Computed values

Crystal; Case; Theory; Remark; Conduction band minimum below the vacuum level [eV]
GeSSe; sheet; PW91; doubtful; 5.9
HgGeBr6; free-standing 2D crystal; r²SCAN; -; 5.4
SnPtSe4; free-standing 2D crystal, biaxial in-plane strain ε = -1.5%; PBE; -; 4.6
Ga3P2N; free-standing 2D crystal; PBEsol; -; 3.7
W3SSe5; sheet; HSE06@PBE; doubtful; 3.1
WSeTe; free-standing 2D crystal, biaxial in-plane strain ε = +0.5%; HSE06; doubtful; 3.7
ordered Sn0.5Ge0.5O2; free-standing 2D crystal; rSCAN; -; 5.4
GeSe; free-standing 2D crystal; HSE06@PBE; -; 3.1
WSe2; free-standing 2D crystal, cell parameters taken from WS2; HSE06@PBE; -; 3.2
CrCl3; free-standing 2D crystal; HSE06; -; 4.4
ordered TiSe1.5S0.5; free-standing 2D crystal, biaxial in-plane strain ε = +3%; HSE06; -; 5.4
BiSbS3; sheet; r²SCAN; -; 5.0
ordered SnSe0.5Te0.5; free-standing 2D crystal; RPBE; -; 3.3
BiSbTe3; free-standing 2D crystal, biaxial in-plane strain ε = +3.2%; LDA; -; 5.0
ordered In0.5Ga0.5S; free-standing 2D crystal; HSE06; doubtful; 4.3
ordered GaSe0.5S0.5; free-standing 2D crystal; PBEsol; -; 3.8
PbBi2Se4; free-standing 2D crystal, in-plane uniaxial ε = +1%, ⊥ shortest lattice translation; PBE; -; 5.1
ordered Sn0.5Ge0.5Sb2Te4; free-standing 2D crystal; PBEsol; doubtful; 4.7
WS2; sheet; r²SCAN; -; 4.0
LiGaSSe; sheet, on the lattice of InGaSSe; PBE; doubtful; 3.3
ZrNBr; free-standing 2D crystal; HSE06@PBE; -; 4.0
ordered In0.5Ga0.5Se; free-standing 2D crystal, +1.6% in-plane uniaxial strain perpendicular to the shortest lattice vector, other dimensions fixed; LDA; doubtful; 4.9
GeBiSbTe4; sheet, +0.5% biaxial strain in its plane; PBEsol; doubtful; 4.9
Sc2Ge2Se5; free-standing 2D crystal, biaxial in-plane strain ε = -1%; HSE06; -; 4.4